DFT-PBEsol run on NbRh (P4/mmm), r2SCAN structure (remark: the lattice has imaginary phonons at 295 K in one or more functionals) finished: ⟨v_F⟩ = 6.71 ×10⁵ m/s
DFT-r2SCAN run on ZrCuGe (Pnma), r2SCAN structure, axes b < a < c finished: ⟨v_F⟩ = 3.98 ×10⁵ m/s
LAK run on Ni2Ta (I4/mmm), relaxed using the r2SCAN functional (remark: the lattice has imaginary phonons at 295 K in one or more functionals) finished: ⟨v_F⟩ = 5.00 ×10⁵ m/s
DFT-PBEsol run on L12 LuPt3 (Pm-3m), relaxed using the r2SCAN functional finished: ⟨v_F⟩ = 5.04 ×10⁵ m/s
DFT-r2SCAN run on osmium dioxide (Pa-3), relaxed using the r2SCAN functional finished: ⟨v_F⟩ = 3.13 ×10⁵ m/s
LAK run on La4C5Cl2 (C2/m), r2SCAN structure, axes b < c < a finished: ⟨v_F⟩ = 4.62 ×10⁵ m/s
r2SCAN + SOC run on lacunar spinel GaNb4S8, relaxed using the r2SCAN functional finished: ⟨v_F⟩ = 1.67 ×10⁵ m/s
LAK run on NiP2W (P63/mmc), relaxed using the r2SCAN functional finished: ⟨v_F⟩ = 5.18 ×10⁵ m/s
DFT-HSE06 run on In3MgSr (I-4m2), relaxed using the r2SCAN functional finished: ⟨v_F⟩ = 10.3 ×10⁵ m/s
DFT-HSE06 run on B2Hf3Ir5 (P4/mbm), relaxed using the r2SCAN functional finished: ⟨v_F⟩ = 9.49 ×10⁵ m/s
DFT-HSE06 run on AlMgSi (Pnma), r²SCAN geometry, b < a < c setting finished: ⟨v_F⟩ = 10.6 ×10⁵ m/s
r2SCAN + SOC run on AsCdPd5 (P4/mmm), relaxed using the r2SCAN functional finished: ⟨v_F⟩ = 7.12 ×10⁵ m/s
DFT-r2SCAN run on AlHfNi (P-62m), relaxed using the r2SCAN functional finished: ⟨v_F⟩ = 4.44 ×10⁵ m/s
DFT-r2SCAN run on As2Cu4K (R-3m), relaxed using the r2SCAN functional finished: ⟨v_F⟩ = 6.90 ×10⁵ m/s
DFT-PBEsol run on Mg3Pd (P63cm), relaxed using the r2SCAN functional finished: ⟨v_F⟩ = 7.53 ×10⁵ m/s
DFT-PBEsol run on Zr2Al (I4/mcm), r2SCAN structure finished: ⟨v_F⟩ = 3.38 ×10⁵ m/s
DFT-HSE06 run on CaAuIn (Pnma), r2SCAN structure, axes b < a < c finished: ⟨v_F⟩ = 7.53 ×10⁵ m/s
DFT-PBEsol run on cobalt diantimonide (Pnnm), r2SCAN-relaxed structure, c < a < b finished: ⟨v_F⟩ = 4.72 ×10⁵ m/s
DFT-PBEsol run on Y3Ag3Ga8 (Immm), r2SCAN structure, axes a < b < c finished: ⟨v_F⟩ = 5.81 ×10⁵ m/s
LAK run on Ca5Si3 (I4/mcm), relaxed using the r2SCAN functional (remark: the structure isn't fully relaxed; its Fermi surface is small, so slight doping could change this greatly) finished: ⟨v_F⟩ = 2.12 ×10⁵ m/s
r2SCAN + SOC run on Ge3Ni5 (C2/c), r2SCAN-optimized geometry, lattice parameters a > b > c finished: ⟨v_F⟩ = 3.44 ×10⁵ m/s
DFT-r2SCAN run on Al2IrLi (Fm-3m), relaxed using the r2SCAN functional finished: ⟨v_F⟩ = 9.07 ×10⁵ m/s
DFT-HSE06 run on Al2Fe3Si4 (Cmcm), structure optimized with r2SCAN, axes chosen so that b > c > a finished: ⟨v_F⟩ = 7.35 ×10⁵ m/s
DFT-r2SCAN run on B31 rhodium germanide, r²SCAN geometry, b < a < c setting finished: ⟨v_F⟩ = 4.81 ×10⁵ m/s